tetragonal Ti2Ge (P4/nmm), (001) surface plane, 14.2 Å film / r²SCAN+SOC / average DOS within approximately ±0.2 eV of the Fermi level: 0.738 states/eV per atom
hexagonal Ag3Zn3Al (P63/m), (0001) surface plane, 6.7 Å film / HSE06 hybrid DFT (remark: doubtful) / average DOS within approximately ±0.2 eV of the Fermi level: 0.292 states/eV per atom
monoclinic SrCa2Cu9 (C2/m), (100) surface plane, 4.2 Å film / r²SCAN+D3(BJ) (remark: doubtful: the k-mesh, or the interpolation on it, may be too coarse) / average DOS within approximately ±0.2 eV of the Fermi level: 0.327 states/eV per atom
orthorhombic La2Au (Pnma), (001) surface plane, 9.4 Å film / SG4 / average DOS within approximately ±0.2 eV of the Fermi level: 1.321 states/eV per atom
tetragonal ScTiO (P4/nmm), (110) surface plane, 4.4 Å film / HSE06 hybrid DFT / average DOS within approximately ±0.2 eV of the Fermi level: 0.398 states/eV per atom
cubic FeRh2In (Fm-3m), (110) surface plane, 8.7 Å film / r2SCAN meta-GGA / average DOS within approximately ±0.2 eV of the Fermi level: 0.472 states/eV per atom / degree of spin polarisation around EF: -28.89 % / largest local magnetic moment (spin contribution): 3.492 μ_B
rhombohedral Ba2NiGe (R3m), (11-20) surface plane, 6.4 Å film / GGA-PBEsol / average DOS within approximately ±0.2 eV of the Fermi level: 1.228 states/eV per atom
orthorhombic Sr2Cu (Pnma), (010) surface plane, 8.6 Å film / HSE06 hybrid DFT / average DOS within approximately ±0.2 eV of the Fermi level: 0.733 states/eV per atom
CrAl (P4/nmm), (110) surface, 12.6 Å film / GGA-PBEsol / average DOS within approximately ±0.2 eV of the Fermi level: 0.697 states/eV per atom
orthorhombic Sc2Ru3In (Cmmm), (100) surface plane, 8.8 Å film / MS-B86bl / average DOS within approximately ±0.2 eV of the Fermi level: 1.019 states/eV per atom
LaPtRhGe2, slab model of the (100) surface, about 8 Å thick (on the ordered crystal's own axes), with Ir for the outermost Pt / r2SCAN meta-GGA / average DOS within approximately ±0.2 eV of the Fermi level: 0.539 states/eV per atom
tetragonal WFe2Al (P4/mmm), (110) surface plane, 4.0 Å film / HSEsol / average DOS within approximately ±0.2 eV of the Fermi level: 0.361 states/eV per atom / degree of spin polarisation around EF: 34.26 % / largest local magnetic moment (spin contribution): 2.951 μ_B